First-principles data

According to r²SCAN, orthorhombic CuPt₃ (space group #65) has an atomic volume of 14.5 Å^3/atom.
According to r²SCAN+rVV10, monoclinic Os₂Th₅ (space group #15) has an atomic volume of 27.9 Å^3/atom.